Relaxed structures from a DFT study of Ni on W's site beside a vacancy of Se in free-standing monolayer 2H-WSe2

They can include metastable forms and reference structures, such as a clean host or a free molecule. Learned potentials proposed many of the starting structures, and made any amorphous part.

A slab (NiSe71W35), relaxed in rev-vdW-DF2:
107
Lattice="19.8263 0 0 -9.9132 17.1701 0 0 0 19" pbc="T T F"
Se 3.334 1.947 7.785
Se 6.617 1.925 7.844
Se 13.209 1.924 7.845
Se 16.492 1.947 7.785
Se -1.664 4.765 7.813
Se 1.664 4.765 7.813
Se -1.648 10.484 7.848
Se 1.648 10.484 7.848
Se 8.257 10.481 7.848
Se 11.569 10.481 7.848
Se -6.56 13.304 7.794
Se -3.285 13.342 7.84
Se 0 13.349 7.844
Se 3.285 13.342 7.84
Se 6.56 13.304 7.794
Se 9.913 13.344 7.818
Se -8.17 16.16 7.77
Se -4.914 16.2 7.789
Se -1.641 16.22 7.84
Se 1.642 16.22 7.84
Se 4.914 16.2 7.79
Se 8.17 16.16 7.77
Se 9.913 1.919 7.857
Se 4.965 4.788 7.859
Se 8.263 4.778 7.865
Se 11.563 4.778 7.865
Se 14.861 4.788 7.859
Se -3.305 7.626 7.855
Se 0 7.623 7.854
Se 3.305 7.626 7.855
Se 6.61 7.632 7.863
Se 9.913 7.63 7.869
Se 13.217 7.632 7.863
Se -4.946 10.474 7.855
Se 4.946 10.474 7.855
Se 0 1.592 8.247
Ni 9.913 16.509 9.312
W 3.392 0.067 9.449
W 16.434 0.067 9.449
W 9.913 0.004 9.529
W 1.678 2.891 9.461
W 4.95 2.871 9.518
W 8.26 2.866 9.54
W 11.567 2.866 9.54
W 14.876 2.871 9.519
W 18.148 2.891 9.461
W -3.289 5.722 9.539
W 0 5.688 9.516
W 3.289 5.722 9.539
W 6.611 5.732 9.547
W 13.215 5.732 9.547
W -4.952 8.576 9.543
W -1.654 8.58 9.533
W 1.654 8.58 9.533
W 4.952 8.576 9.543
W 8.258 8.589 9.544
W 11.569 8.589 9.544
W -6.603 11.444 9.525
W -3.296 11.441 9.529
W 0 11.442 9.53
W 3.296 11.441 9.529
W 6.603 11.444 9.525
W 9.913 11.448 9.514
W -8.177 14.287 9.462
W -4.956 14.301 9.5
W -1.647 14.312 9.523
W 1.647 14.312 9.523
W 4.956 14.301 9.5
W 8.177 14.287 9.462
W -3.305 17.167 9.511
W 3.305 17.167 9.512
W 9.913 5.724 9.55
Se -8.308 16.309 10.997
Se 8.308 16.31 10.997
Se 9.913 13.409 11.136
Se 3.245 1.922 11.183
Se 6.594 1.904 11.204
Se 9.913 1.906 11.218
Se 13.232 1.904 11.204
Se 16.581 1.921 11.183
Se -1.622 4.725 11.207
Se 1.621 4.725 11.207
Se 4.949 4.768 11.213
Se 8.258 4.768 11.229
Se 11.568 4.768 11.229
Se 14.877 4.768 11.213
Se -3.294 7.621 11.223
Se 0 7.604 11.199
Se 3.294 7.621 11.223
Se 6.607 7.637 11.23
Se 9.913 7.638 11.226
Se 13.22 7.637 11.23
Se -4.952 10.494 11.213
Se -1.649 10.488 11.214
Se 1.649 10.488 11.214
Se 4.952 10.494 11.213
Se 8.265 10.511 11.211
Se 11.561 10.511 11.211
Se -6.598 13.362 11.201
Se -3.305 13.361 11.196
Se 0 13.357 11.207
Se 3.305 13.361 11.196
Se 6.598 13.362 11.201
Se -4.967 16.219 11.181
Se -1.658 16.221 11.204
Se 1.658 16.221 11.204
Se 4.967 16.219 11.181

A slab (NiSe161W80), relaxed in r2SCAN+rVV10:
242
Lattice="29.6926 0 0 -14.8463 25.7145 0 0 0 19" pbc="T T F"
Se 3.34 1.946 7.78
Se 26.353 1.946 7.78
Se -1.666 4.762 7.818
Se 1.666 4.762 7.818
Se 13.19 19.029 7.848
Se 16.502 19.029 7.848
Se -11.493 21.853 7.793
Se -8.219 21.892 7.85
Se 8.219 21.892 7.85
Se 11.493 21.853 7.793
Se 14.846 21.889 7.811
Se -13.108 24.708 7.769
Se -9.847 24.748 7.793
Se 9.847 24.748 7.793
Se 13.108 24.708 7.769
Se 6.616 1.923 7.853
Se 9.909 1.913 7.878
Se 13.2 1.91 7.889
Se 16.492 1.91 7.889
Se 19.784 1.913 7.878
Se 23.076 1.923 7.853
Se 4.962 4.788 7.869
Se 8.257 4.774 7.881
Se 11.552 4.768 7.893
Se 14.846 4.767 7.897
Se 18.141 4.769 7.893
Se 21.435 4.774 7.881
Se 24.731 4.788 7.869
Se -3.305 7.627 7.871
Se 0 7.613 7.874
Se 3.305 7.627 7.871
Se 6.605 7.631 7.886
Se 9.901 7.625 7.897
Se 13.198 7.623 7.901
Se 16.495 7.623 7.901
Se 19.791 7.625 7.897
Se 23.088 7.631 7.886
Se -4.95 10.478 7.89
Se -1.65 10.478 7.88
Se 1.65 10.478 7.88
Se 4.95 10.478 7.89
Se 8.25 10.479 7.895
Se 11.548 10.476 7.9
Se 14.846 10.476 7.901
Se 18.145 10.476 7.9
Se 21.443 10.479 7.896
Se -6.596 13.33 7.892
Se -3.298 13.331 7.889
Se 0 13.333 7.888
Se 3.298 13.331 7.889
Se 6.596 13.33 7.892
Se 9.896 13.329 7.894
Se 13.196 13.328 7.893
Se 16.497 13.328 7.893
Se 19.796 13.329 7.894
Se -8.24 16.18 7.883
Se -4.944 16.185 7.887
Se -1.648 16.187 7.888
Se 1.648 16.187 7.888
Se 4.944 16.185 7.887
Se 8.24 16.18 7.883
Se 11.543 16.179 7.878
Se 14.846 16.179 7.877
Se 18.15 16.179 7.878
Se -9.881 19.025 7.862
Se -6.585 19.037 7.872
Se -3.293 19.043 7.883
Se 0 19.044 7.886
Se 3.293 19.043 7.883
Se 6.585 19.037 7.872
Se 9.881 19.025 7.862
Se -4.933 21.901 7.87
Se -1.645 21.903 7.882
Se 1.645 21.903 7.882
Se 4.933 21.901 7.87
Se -6.574 24.766 7.855
Se -3.288 24.764 7.879
Se 0 24.764 7.886
Se 3.288 24.764 7.879
Se 6.574 24.766 7.855
Se 0 1.584 8.338
Ni 14.846 25.036 9.292
W 3.39 0.071 9.43
W 26.303 0.072 9.43
W -13.112 22.832 9.439
W 13.112 22.832 9.439
W 9.903 0.002 9.537
W 19.79 0.002 9.537
W 1.713 2.893 9.453
W 4.944 2.866 9.507
W 8.252 2.862 9.536
W 21.441 2.862 9.536
W 24.749 2.866 9.507
W 27.979 2.893 9.453
W -3.286 5.72 9.532
W 0 5.671 9.511
W 3.286 5.72 9.532
W 6.605 5.723 9.544
W 23.088 5.723 9.544
W -4.946 8.57 9.55
W -1.654 8.567 9.537
W 1.654 8.567 9.537
W 4.946 8.57 9.55
W 0 11.424 9.548
W -9.894 17.136 9.54
W -6.595 17.141 9.547
W 6.595 17.141 9.547
W 9.894 17.136 9.54
W 13.194 17.144 9.533
W 16.499 17.144 9.533
W -11.54 19.996 9.508
W -8.239 19.995 9.525
W -4.945 19.999 9.541
W -1.648 20 9.549
W 1.648 20 9.549
W 4.945 19.999 9.541
W 8.239 19.995 9.525
W 11.54 19.996 9.508
W 14.846 19.997 9.494
W -9.895 22.849 9.486
W 9.895 22.849 9.486
W -6.588 22.862 9.523
W -3.295 22.858 9.543
W 0 22.858 9.549
W 3.295 22.858 9.543
W 6.588 22.862 9.522
W -8.243 25.711 9.502
W 8.243 25.711 9.502
W 13.198 0.002 9.551
W 16.494 0.002 9.551
W 11.549 2.86 9.553
W 14.846 2.859 9.558
W 18.143 2.86 9.553
W 9.899 5.717 9.557
W 13.197 5.717 9.563
W 16.495 5.717 9.563
W 19.794 5.717 9.557
W 8.248 8.575 9.559
W 11.548 8.573 9.565
W 14.846 8.573 9.567
W 18.145 8.574 9.565
W 21.444 8.575 9.56
W -6.597 11.428 9.559
W -3.296 11.426 9.552
W 3.296 11.426 9.552
W 6.597 11.428 9.558
W 9.897 11.43 9.562
W 13.197 11.43 9.564
W 16.496 11.43 9.564
W 19.795 11.43 9.563
W -8.245 14.284 9.556
W -4.947 14.283 9.555
W -1.649 14.284 9.554
W 1.649 14.284 9.554
W 4.947 14.283 9.555
W 8.245 14.284 9.556
W 11.547 14.286 9.554
W 14.846 14.285 9.553
W 18.146 14.286 9.554
W -3.297 17.141 9.551
W 0 17.141 9.553
W 3.297 17.141 9.551
Se -13.246 24.851 10.957
Se 13.246 24.851 10.957
Se 14.846 21.955 11.098
Se -9.911 24.765 11.147
Se 9.911 24.765 11.147
Se 3.255 1.91 11.161
Se 6.585 1.9 11.177
Se 9.891 1.903 11.207
Se 13.195 1.904 11.22
Se 16.498 1.904 11.22
Se 19.801 1.903 11.207
Se 23.108 1.9 11.177
Se 26.437 1.91 11.161
Se -1.627 4.718 11.183
Se 1.627 4.718 11.183
Se 4.941 4.759 11.187
Se 8.243 4.758 11.212
Se 11.545 4.76 11.223
Se 14.846 4.761 11.227
Se 18.148 4.76 11.223
Se 21.449 4.758 11.212
Se 24.751 4.759 11.187
Se -3.291 7.608 11.207
Se 0 7.584 11.179
Se 3.291 7.608 11.207
Se 6.594 7.618 11.218
Se 9.895 7.618 11.226
Se 13.196 7.62 11.231
Se 16.497 7.62 11.231
Se 19.798 7.618 11.226
Se 23.099 7.618 11.218
Se -4.944 10.472 11.218
Se -1.646 10.463 11.211
Se 1.646 10.463 11.211
Se 4.944 10.472 11.218
Se 8.246 10.478 11.226
Se 11.546 10.479 11.229
Se 14.846 10.48 11.23
Se 18.146 10.479 11.23
Se 21.447 10.478 11.226
Se -6.596 13.334 11.222
Se -3.296 13.329 11.219
Se 0 13.327 11.216
Se 3.296 13.329 11.219
Se 6.596 13.334 11.222
Se 9.897 13.338 11.223
Se 13.197 13.34 11.223
Se 16.496 13.34 11.223
Se 19.795 13.338 11.223
Se -8.247 16.194 11.213
Se -4.948 16.192 11.216
Se -1.649 16.189 11.218
Se 1.649 16.189 11.218
Se 4.948 16.192 11.216
Se 8.247 16.194 11.213
Se 11.549 16.2 11.209
Se 14.846 16.203 11.203
Se 18.143 16.2 11.209
Se -3.3 19.05 11.212
Se 0 19.048 11.216
Se 3.3 19.05 11.212
Se -9.898 19.054 11.189
Se -6.6 19.053 11.204
Se 6.6 19.053 11.204
Se 9.898 19.054 11.189
Se 13.202 19.067 11.177
Se 16.49 19.067 11.177
Se -11.539 21.913 11.165
Se -8.253 21.915 11.172
Se -4.953 21.909 11.201
Se -1.651 21.906 11.213
Se 1.651 21.906 11.213
Se 4.953 21.909 11.201
Se 8.253 21.915 11.172
Se 11.539 21.913 11.165
Se -6.608 24.767 11.186
Se -3.303 24.762 11.209
Se 0 24.762 11.216
Se 3.303 24.762 11.209
Se 6.608 24.767 11.186

A slab (NiSe71W35, charge -1, net moment 1 μB), relaxed in rev-vdW-DF2:
107
Lattice="19.8263 0 0 -9.9132 17.1701 0 0 0 19" pbc="T T F"
Se 3.399 1.908 7.743
Se 16.427 1.908 7.743
Se 6.648 1.906 7.817
Se 9.913 1.904 7.817
Se 13.179 1.906 7.817
Se -1.669 4.744 7.789
Se 1.669 4.743 7.789
Se 4.971 4.787 7.837
Se 8.269 4.778 7.816
Se 11.558 4.778 7.816
Se 14.855 4.787 7.837
Se -3.306 7.637 7.806
Se 0 7.586 7.848
Se 3.306 7.637 7.806
Se 6.613 7.644 7.817
Se 9.913 7.645 7.822
Se 13.213 7.644 7.817
Se -4.948 10.489 7.821
Se -1.645 10.477 7.814
Se 1.645 10.477 7.814
Se 4.948 10.489 7.821
Se 8.26 10.509 7.82
Se 11.566 10.509 7.82
Se -6.572 13.339 7.789
Se -3.288 13.343 7.821
Se 0 13.34 7.817
Se 3.288 13.343 7.821
Se 6.572 13.339 7.788
Se 9.913 13.388 7.844
Se -4.919 16.197 7.805
Se -1.641 16.207 7.814
Se 1.641 16.207 7.813
Se 4.919 16.197 7.804
Se -8.227 16.259 7.9
Se 8.228 16.259 7.9
W 3.443 0.093 9.5
W 16.384 0.093 9.5
Se 0 1.553 9.502
W 5 2.85 9.5
W 14.826 2.85 9.5
W 1.948 2.924 9.501
W 8.279 2.869 9.5
W 11.547 2.869 9.499
W 17.879 2.924 9.5
W 0 5.638 9.5
W 6.63 5.742 9.499
W 9.913 5.733 9.499
W 13.197 5.742 9.499
W -3.292 5.756 9.5
W 3.292 5.756 9.5
W -4.951 8.583 9.499
W -1.666 8.577 9.499
W 1.666 8.577 9.499
W 4.951 8.583 9.499
W 8.259 8.602 9.499
W 11.567 8.602 9.499
W -3.29 11.435 9.499
W 0 11.432 9.499
W 3.29 11.435 9.499
W -6.596 11.455 9.499
W 6.596 11.455 9.499
W 9.913 11.459 9.499
W -8.159 14.285 9.499
W -4.947 14.29 9.499
W -1.64 14.303 9.499
W 1.64 14.303 9.499
W 4.947 14.29 9.499
W 8.159 14.285 9.499
Ni 9.913 16.419 9.5
W -3.28 17.157 9.5
W 0 17.162 9.499
W 3.28 17.157 9.499
Se -8.227 16.258 11.099
Se 8.227 16.258 11.099
Se 6.648 1.906 11.182
Se 9.913 1.904 11.182
Se 13.178 1.906 11.182
Se -1.669 4.744 11.211
Se 1.669 4.744 11.211
Se 4.971 4.787 11.162
Se 8.269 4.779 11.183
Se 11.558 4.778 11.183
Se 14.855 4.787 11.162
Se -3.307 7.637 11.193
Se 0 7.587 11.151
Se 3.307 7.637 11.193
Se 6.613 7.644 11.181
Se 9.913 7.645 11.176
Se 13.213 7.644 11.181
Se -4.949 10.489 11.177
Se -1.645 10.478 11.184
Se 1.645 10.478 11.184
Se 4.949 10.489 11.177
Se 8.26 10.509 11.178
Se 11.566 10.509 11.178
Se -6.572 13.339 11.21
Se -3.288 13.342 11.177
Se 0 13.34 11.181
Se 3.288 13.343 11.177
Se 6.572 13.339 11.209
Se 9.913 13.387 11.153
Se -4.918 16.197 11.195
Se -1.64 16.206 11.185
Se 1.641 16.206 11.185
Se 4.918 16.197 11.194
Se 3.4 1.907 11.257
Se 16.427 1.907 11.257

A slab (NiSe161W80, charge -1, net moment 1 μB), relaxed in r2SCAN+rVV10:
242
Lattice="29.6926 0 0 -14.8463 25.7145 0 0 0 19" pbc="T T F"
Se 3.402 1.903 7.763
Se 6.652 1.901 7.833
Se 9.924 1.9 7.827
Se 13.205 1.902 7.822
Se 16.488 1.903 7.821
Se 19.769 1.904 7.824
Se 23.041 1.905 7.83
Se 26.291 1.905 7.761
Se -1.668 4.738 7.808
Se 1.666 4.735 7.807
Se 4.968 4.777 7.849
Se 8.267 4.766 7.823
Se 11.557 4.765 7.823
Se 14.847 4.766 7.824
Se 18.137 4.767 7.827
Se 21.426 4.77 7.828
Se -3.307 7.627 7.827
Se 3.304 7.625 7.819
Se 6.607 7.627 7.824
Se 9.905 7.625 7.822
Se 13.201 7.626 7.822
Se 16.496 7.627 7.826
Se 19.79 7.628 7.833
Se 23.085 7.63 7.836
Se -4.951 10.479 7.84
Se -1.649 10.465 7.834
Se 1.644 10.464 7.828
Se 4.948 10.477 7.824
Se 8.251 10.482 7.818
Se 11.551 10.484 7.82
Se 14.849 10.486 7.826
Se 18.146 10.486 7.832
Se 21.443 10.484 7.836
Se -6.597 13.334 7.838
Se -3.299 13.326 7.836
Se -0.004 13.323 7.831
Se 3.294 13.325 7.822
Se 6.596 13.333 7.817
Se 9.899 13.339 7.818
Se 13.2 13.343 7.823
Se 16.499 13.343 7.831
Se 19.797 13.34 7.837
Se -8.242 16.189 7.839
Se -4.946 16.184 7.837
Se -1.651 16.181 7.831
Se 1.644 16.181 7.823
Se 4.942 16.184 7.818
Se 8.243 16.19 7.817
Se 11.549 16.198 7.821
Se 14.85 16.202 7.83
Se 18.149 16.198 7.835
Se -9.884 19.043 7.839
Se -6.588 19.04 7.836
Se -3.295 19.038 7.832
Se -0.003 19.037 7.825
Se 3.291 19.039 7.819
Se 6.587 19.042 7.816
Se 9.887 19.045 7.822
Se 13.197 19.061 7.83
Se 16.501 19.06 7.837
Se -11.508 21.89 7.813
Se -8.224 21.897 7.841
Se -4.935 21.895 7.832
Se -1.646 21.895 7.826
Se 1.642 21.896 7.82
Se 4.932 21.897 7.818
Se 8.225 21.9 7.826
Se 11.512 21.893 7.803
Se -9.852 24.746 7.825
Se 9.853 24.749 7.816
Se -6.57 24.754 7.83
Se -3.286 24.753 7.827
Se -0.001 24.755 7.823
Se 3.284 24.755 7.821
Se 6.57 24.758 7.82
Se 24.723 4.781 7.853
Se -0.002 7.576 7.863
Se 14.848 21.935 7.858
Se -13.168 24.807 7.921
Se 13.171 24.809 7.917
W 3.439 0.091 9.502
W 26.254 0.091 9.497
Se 0 1.566 9.505
W 5.003 2.845 9.498
W 24.69 2.845 9.498
W 1.952 2.918 9.502
W 8.289 2.863 9.494
W 11.566 2.859 9.49
W 14.846 2.858 9.488
W 18.127 2.859 9.49
W 21.404 2.863 9.493
W 27.741 2.918 9.501
W 0 5.634 9.501
W -3.292 5.746 9.502
W 3.292 5.746 9.497
W 6.629 5.728 9.492
W 9.911 5.72 9.488
W 13.202 5.721 9.488
W 16.491 5.721 9.49
W 19.782 5.72 9.495
W 23.064 5.728 9.499
W -4.951 8.575 9.502
W -1.665 8.565 9.501
W 1.665 8.565 9.496
W 4.951 8.575 9.49
W 8.256 8.582 9.486
W 11.553 8.58 9.486
W 14.846 8.58 9.489
W 18.14 8.58 9.495
W 21.437 8.582 9.5
W -6.601 11.432 9.503
W -3.295 11.425 9.502
W 0 11.419 9.496
W 3.295 11.425 9.489
W 6.601 11.432 9.484
W 9.9 11.436 9.483
W 13.197 11.438 9.487
W 16.495 11.438 9.494
W 19.793 11.436 9.5
W -8.245 14.287 9.504
W -4.945 14.281 9.503
W -1.649 14.279 9.498
W 1.649 14.279 9.49
W 4.945 14.281 9.483
W 8.245 14.287 9.481
W 11.547 14.293 9.485
W 14.846 14.295 9.492
W 18.145 14.293 9.499
W -9.891 17.14 9.503
W -6.591 17.139 9.504
W -3.294 17.136 9.499
W 0 17.134 9.492
W 3.294 17.136 9.485
W 6.591 17.139 9.481
W 9.891 17.14 9.484
W 13.193 17.152 9.49
W 16.499 17.152 9.498
W -11.531 20.003 9.502
W -8.23 19.991 9.503
W -4.938 19.992 9.5
W -1.645 19.992 9.494
W 1.645 19.992 9.487
W 4.938 19.992 9.483
W 8.23 19.991 9.484
W 11.531 20.003 9.489
W 14.846 20.008 9.497
W -13.1 22.836 9.502
W -9.88 22.841 9.503
W -3.286 22.849 9.495
W 0 22.85 9.489
W 3.286 22.849 9.486
W 9.88 22.841 9.49
W 13.1 22.836 9.497
W -6.571 22.854 9.5
W 6.571 22.854 9.486
Ni 14.846 24.986 9.501
W -8.208 25.701 9.499
W -4.925 25.709 9.495
W -1.642 25.712 9.49
W 1.642 25.712 9.488
W 4.925 25.709 9.488
W 8.208 25.701 9.492
Se 4.973 4.781 11.143
Se 24.721 4.778 11.147
Se 0.002 7.579 11.136
Se 9.905 7.628 11.15
Se 8.252 10.485 11.149
Se 11.548 10.485 11.15
Se 6.598 13.335 11.148
Se 9.896 13.34 11.147
Se 4.945 16.185 11.148
Se 8.241 16.189 11.147
Se 6.586 19.04 11.149
Se 9.882 19.042 11.149
Se 8.221 21.896 11.147
Se 14.844 21.933 11.139
Se -13.168 24.806 11.085
Se 13.166 24.805 11.081
Se 3.406 1.905 11.239
Se 6.656 1.905 11.162
Se 9.927 1.903 11.159
Se 13.206 1.903 11.156
Se 16.487 1.902 11.155
Se 19.765 1.9 11.156
Se 23.037 1.901 11.159
Se 26.287 1.902 11.237
Se -1.668 4.737 11.195
Se 1.67 4.74 11.194
Se 8.27 4.77 11.158
Se 11.558 4.767 11.153
Se 14.845 4.765 11.154
Se 18.133 4.765 11.156
Se 21.422 4.766 11.163
Se -3.306 7.627 11.177
Se 3.31 7.629 11.169
Se 6.61 7.631 11.154
Se 13.198 7.627 11.152
Se 16.49 7.625 11.157
Se 19.785 7.625 11.161
Se 23.083 7.628 11.166
Se -4.95 10.479 11.166
Se -1.644 10.467 11.166
Se 1.65 10.467 11.16
Se 4.953 10.48 11.15
Se 14.843 10.484 11.154
Se 18.14 10.483 11.161
Se 21.44 10.482 11.167
Se -6.597 13.334 11.169
Se -3.294 13.328 11.166
Se 0.004 13.326 11.158
Se 3.3 13.328 11.153
Se 13.194 13.342 11.152
Se 16.492 13.341 11.16
Se 19.793 13.339 11.166
Se -8.243 16.189 11.169
Se -4.942 16.185 11.167
Se -1.644 16.183 11.162
Se 1.651 16.183 11.154
Se 11.543 16.196 11.151
Se 14.843 16.2 11.156
Se 18.144 16.197 11.165
Se -9.885 19.043 11.167
Se -6.585 19.042 11.17
Se -3.289 19.04 11.163
Se 0.003 19.039 11.156
Se 3.294 19.039 11.15
Se 13.191 19.058 11.154
Se 16.496 19.058 11.161
Se -11.51 21.89 11.192
Se -8.222 21.899 11.163
Se -4.93 21.897 11.165
Se -1.641 21.896 11.159
Se 1.645 21.895 11.154
Se 4.932 21.895 11.151
Se 11.506 21.888 11.181
Se -9.849 24.747 11.178
Se 9.848 24.744 11.169
Se -6.566 24.758 11.167
Se -3.282 24.756 11.159
Se 0.001 24.755 11.155
Se 3.284 24.753 11.153
Se 6.566 24.754 11.157

A slab (NiSe71W35, charge -2, net moment 2 μB), relaxed in rev-vdW-DF2:
107
Lattice="19.8263 0 0 -9.9132 17.1701 0 0 0 19" pbc="T T F"
Se 3.373 1.899 7.767
Se 6.639 1.903 7.816
Se 9.913 1.904 7.82
Se 13.187 1.904 7.816
Se 16.454 1.899 7.767
Se -1.663 4.77 7.777
Se 1.664 4.77 7.777
Se 4.959 4.783 7.842
Se 8.265 4.775 7.818
Se 11.561 4.775 7.818
Se 14.867 4.783 7.842
Se -3.306 7.647 7.804
Se 0 7.603 7.848
Se 3.306 7.647 7.804
Se 6.61 7.64 7.818
Se 9.913 7.642 7.824
Se 13.216 7.64 7.818
Se -4.948 10.492 7.821
Se -1.645 10.486 7.814
Se 1.645 10.486 7.814
Se 4.948 10.492 7.821
Se 8.258 10.504 7.822
Se 11.568 10.504 7.822
Se -6.575 13.339 7.79
Se -3.288 13.344 7.821
Se 0 13.344 7.816
Se 3.289 13.344 7.821
Se 6.575 13.339 7.79
Se 9.913 13.37 7.839
Se -4.919 16.193 7.803
Se -1.642 16.207 7.815
Se 1.642 16.207 7.815
Se 4.919 16.193 7.803
Se -8.232 16.248 7.892
Se 8.232 16.248 7.892
W 3.435 0.057 9.5
W 16.391 0.057 9.5
Se 0 1.567 9.504
W 4.992 2.842 9.5
W 14.834 2.842 9.5
W 8.273 2.865 9.5
W 11.553 2.865 9.5
W 1.917 2.973 9.5
W 17.909 2.973 9.5
W 0 5.659 9.5
W 6.623 5.738 9.5
W 9.913 5.728 9.5
W 13.203 5.738 9.5
W -3.281 5.772 9.5
W 3.281 5.772 9.5
W -4.95 8.586 9.5
W -1.667 8.589 9.5
W 1.667 8.589 9.5
W 4.95 8.586 9.5
W 8.257 8.596 9.5
W 11.57 8.596 9.5
W -3.289 11.437 9.5
W 0 11.439 9.5
W 3.289 11.437 9.5
W -6.592 11.454 9.5
W 6.592 11.454 9.5
W 9.913 11.453 9.5
W -8.173 14.26 9.5
W -4.945 14.291 9.5
W -1.639 14.302 9.5
W 1.64 14.302 9.5
W 4.945 14.291 9.5
W 8.174 14.26 9.5
Ni 9.913 16.379 9.501
W -3.283 17.154 9.5
W 0 17.161 9.5
W 3.283 17.154 9.5
Se -8.23 16.248 11.111
Se 8.23 16.248 11.111
Se 3.373 1.9 11.233
Se 6.64 1.904 11.183
Se 9.913 1.904 11.18
Se 13.187 1.904 11.183
Se 16.453 1.9 11.233
Se -1.664 4.77 11.222
Se 1.664 4.77 11.222
Se 4.96 4.783 11.158
Se 8.265 4.775 11.181
Se 11.561 4.775 11.181
Se 14.867 4.783 11.158
Se -3.306 7.647 11.195
Se 0 7.603 11.152
Se 3.306 7.647 11.195
Se 6.61 7.64 11.181
Se 9.913 7.642 11.175
Se 13.216 7.64 11.181
Se -4.948 10.492 11.179
Se -1.645 10.486 11.186
Se 1.645 10.486 11.186
Se 4.948 10.492 11.179
Se 8.258 10.504 11.178
Se 11.568 10.504 11.178
Se -6.574 13.338 11.21
Se -3.288 13.344 11.178
Se 0 13.344 11.183
Se 3.288 13.344 11.178
Se 6.574 13.338 11.21
Se 9.913 13.369 11.161
Se -4.918 16.193 11.198
Se -1.642 16.207 11.184
Se 1.642 16.207 11.184
Se 4.918 16.193 11.198
